Crystal & Symmetry & Case & experiment & Method & Remark & Result \\
\hline
InAl$_{5}$N$_{3}$As$_{3}$ & Cm & point defect $\mathrm{P_{As}}$ (site 2 of 3), substitution level 1/9 & - & HSE06 & - & computed largest spacing between adjacent energy levels near the Fermi level 0.506 eV; computed gap between the highest occupied and lowest unoccupied levels 0.506 eV \\
Pb3CdSnTe5 & Cm & (010) surface, 4.5 Å film & - & PBEsol & - & valence band maximum below the vacuum level 4.9 eV \\
(1 1 0)-oriented FeCuO surface & P4/nmm & 8.0 Å thick & - & HSE06 & not the ground state & computed bandgap 0.0 eV \\
TaMoRh$_{8}$ & Cmmm & - & - & rMS-RPBEl & doubtful: it includes the strain energy of another functional's geometry & enthalpy of formation -0.2 eV atom⁻¹ \\
BaPt$_{2}$CuGa$_{4}$ & R-3m & point defect $\mathrm{Pt_{Ga}}$[0] (10-fold site), 32-atom supercell, elemental reference states & - & HSE06 & doubtful: it includes the strain energy of another functional's geometry & formation energy 0.0 eV \\
Cu$_{2}$CdGeTe$_{4}$ & I-42m & point defect $\mathrm{Cr_{Cu}}$, substitution level 1/8 & - & PBEsol & - & ΔE$_{sub}$ 1.2 eV \\
Ba2FeBiO6 & Fm-3m & (110) surface, 5.8 Å film & - & HSE06 & not the ground state & computed bandgap 2.3 eV \\
Ti8Al2C3N3 & P-3m1 & O substituting for N (site 2 of 2), 11.1% O & - & r2SCAN & - & a 3.031 Å; cell length c 23.45 Å; doped-site bond distance d$_{avg}$, averaged over the 6 nearest neighbours 2.155 Å; relative variation of the volume per atom 0.043 % \\
PtAu$_{4}$Cu$_{5}$ & P4/mmm & - & - & r2SCAN+rVV10+SOC & doubtful: it includes the strain energy of another functional's geometry & enthalpy of formation -0.1 eV atom⁻¹ \\
(0 0 1)-oriented LaIrGe$_{2}$ surface & Cmcm & 8.7 Å thick & - & r2SCAN+SOC & - & DOS near E$_{F}$ (about ±0.2 eV) 0.580 states/eV per atom \\
YAu$_{6}$Al & C2/m & point defect $\mathrm{V_{Y}}$[0], calculated in a cell of 32 atoms & - & HSE12 & - & DOS near E$_{F}$ (about ±0.4 eV) 0.251 states/eV per atom \\
InNbO$_{3}$ & - & point defect $\mathrm{In_{Nb}}$[0] in a sheet, calculated in a cell of 30 atoms & - & HISS & doubtful & valence band maximum below the vacuum level 5.2 eV \\
TiRh5As & P4/mmm & neutral Rh-on-Ti antisite, 28-atom cell & - & PBEsol & - & DOS near E$_{F}$ (about ±0.4 eV) 0.868 states/eV per atom \\
Ba5V5O14 & P-3m1 & - & - & MS0 & doubtful: it includes the strain energy of another functional's geometry & enthalpy of formation -2.9 eV atom⁻¹ \\
silver indium diselenide & R-3m & point defect $\mathrm{Be_{In}}$, substitution level 1/7 & undoped AgInSe2 (chalcopyrite, I-42d): band gap = 1.24 eV (300 K) & HSE06 & - & computed largest spacing between adjacent energy levels near the Fermi level 0.665 eV; computed gap between the highest occupied and lowest unoccupied levels 0.000 eV \\
(1 0 0)-oriented InSbSe$_{3}$ surface & Pnma & 10.1 Å thick & - & HLE17 & - & valence band maximum below the vacuum level 7.2 eV \\
(10-10)-oriented MgZrSb$_{2}$ surface & P-3m1 & 14.1 Å thick & - & PET-OMat-S (machine-learned potential) & - & E$_{surf}$ 0.7 J/m2 \\
LaIrPtGa2 & Cmme & Zn substituting for Ga (5-fold site), 1 in 12 & - & optB88-vdW & - & DOS near E$_{F}$ (about ±0.4 eV) 0.494 states/eV per atom \\
Sc$_{5}$Pd$_{4}$Si$_{6}$ & C2/m & point defect $\mathrm{O_{i}}$[0], calculated in a cell of 30 atoms & - & PBEsol & - & DOS near E$_{F}$ (about ±0.4 eV) 0.360 states/eV per atom \\
SnGeTe3 & Ima2 & - & - & PBEsol & - & cell volume per atom 31 Å3/atom \\
NbMo$_{2}$Pt & Ama2 & - & - & r2SCAN+SOC & doubtful: it includes the strain energy of another functional's geometry & enthalpy of formation -0.2 eV atom⁻¹ \\
MoReS$_{3}$Te & Pmn2$_{1}$ & - & - & MS-B86bl & - & DOS near E$_{F}$ (about ±0.4 eV) 0.580 states/eV per atom \\
K$_{2}$LiAlH$_{6}$ & Fm-3m & point defect $\mathrm{Na_{K}}$, substitution level 1/8 & - & vdW-DF3-opt2 & - & ΔE$_{sub}$ 0.5 eV \\
tetragonal tungsten(VI) oxide & P4/nmm & point defect $\mathrm{Si_{W}}$, substitution level 1/8 & undoped WO3 (monoclinic, P21/c): band gap = 2.8 eV & HSE06 & - & computed largest spacing between adjacent energy levels near the Fermi level 1.383 eV; computed gap between the highest occupied and lowest unoccupied levels 0.544 eV; net spin magnetic moment per cell 1.998 μ_B; max. atomic spin moment m$_{s}$ 1.190 μ_B \\
YbNi$_{5}$ & P6/mmm & point defect $\mathrm{Fe_{Ni}}$ (8-fold site), substitution level 1/30 & - & PBEsol & - & ΔE$_{sub}$ 0.2 eV \\
Zr2MoCu & Fm-3m & - & - & HISS & - & DOS near E$_{F}$ (about ±0.4 eV) 0.566 states/eV per atom \\
(1 0 0)-oriented Pb$_{3}$Sn$_{2}$SSe$_{4}$ surface & I4/mmm & 8.5 Å thick & - & r2SCAN+rVV10 & - & E$_{surf}$ 0.4 J/m2 \\
(0 1 0)-oriented Hf$_{2}$CoAu surface & P2$_{1}$/m & 8.3 Å thick & - & HISS & doubtful: it includes the strain energy of another functional's geometry & E$_{surf}$ 2.1 J/m2 \\
B20 cobalt monosilicide & P2$_{1}$3 & point defect $\mathrm{Mn_{Si}}$, substitution level 1/16 & - & vdW-DF-cx & doubtful: the moment doesn't fit the electron count, so bands are partly filled on this k-mesh & net spin magnetic moment per cell 3.386 μ_B; max. atomic spin moment m$_{s}$ 3.091 μ_B \\
ThPtAl & P31m & - & - & r2SCAN+SOC & - & DOS near E$_{F}$ (about ±0.4 eV) 0.443 states/eV per atom \\
Sr3NbTi2O9 & P-3m1 & - & - & r2SCAN & - & a 5.587 Å; cell length c 6.851 Å \\
FeAg2CuO4 & P2/m & - & - & r2SCAN & doubtful & max. atomic spin moment m$_{s}$ 1.670 μ_B \\